{"formula": "Hg2TeS", "sg": "P4/mmm", "xc": "PET-OMat-S (machine-learned potential)", "remark": "without LO-TO splitting", "highest optical phonon frequency at Γ [1/cm]": 154}